Computed values

Q: What does MS-B86bl give for GePtO4 (I41md, tetragonal)?
A: The formation energy is -0.93 eV atom⁻¹.

Task: estimate the vdW-DF3-opt2 result for Ag2Rb2SeTe (P-6m2, hexagonal) (under biaxial strain of -1% in the (10-10) plane).
Answer: mean atomic volume 31.1 A^3/atom